Computed values

PET-OMat-S (machine-learned potential) predicts that Fe2CoAu [Pmmm] has a Hill shear modulus of 52.14 GPa, a Young's modulus E in the Hill approximation of 136.4 GPa, a VRH Poisson's ratio of 0.308, an aggregate compressional wave velocity V_P of 4.043 km s⁻¹, an aggregate shear-wave velocity V_S of 2.127 km s⁻¹ and a θ_D^el of 299.3 K.
PBE+D3(BJ) predicts that a two-dimensional crystal of Mo2S3Te [P21/m] (1 layer) has an E_f of -0.7 eV/atom.